Calculations on a (111) slab in vacuum with 5 cation layers cut from bulk rhombohedral HfO2 (space group R3) (indexed on a 5.1 × 5.1 × 5.1 Å cell, with 4 H2O taken up on each face per 44 Å² cell, faces named by its polarization as cut) with one-shot HSE06 on r2SCAN+rVV10 orbitals and geometries (remark: not checked against measurements; the film left that phase as it relaxed, and what it became depends on the search; some molecules are loosely bound and turn easily; sensitive to the arrangement of H; the k-mesh can miss a band edge) yield an ionization energy (IE) of the surface toward which the polarization points of 7.77 eV and an ionisation energy at the polarisation's negative face of 6.30 eV.
With one-shot HSE06 on r2SCAN+rVV10 orbitals and geometries, we obtain for a freestanding Hf0.5Zr0.5O2 membrane with (111) faces and 8 cation layers, derived from the polar oIII polymorph (Pca2_1) (polar axis c, Hf and Zr in alternate planes, in-plane lattice relaxed, with areas as cut, bare) (remark: this method missed its lab check; the k-mesh can miss a band edge) an ionization energy (IE) from the bulk VBM at the face with positive polarization charge of 6.39 eV and an IE from the bulk valence band edge (P⁻ face) of 9.68 eV.
With one-shot HSE06 on r2SCAN+rVV10 orbitals and geometries, we obtain for an isolated slab with 6 metal-atom layers built from bulk P21/c ZrO2 in the (100) orientation (at +1.5% biaxial strain, bare) (remark: not checked against measurements; the k-mesh can miss a band edge) an ionisation energy (mean of both faces) of 8.28 eV, an Eea averaged over the two sides of 3.24 eV and a computed E_gap (counting any surface states) of 5.04 eV.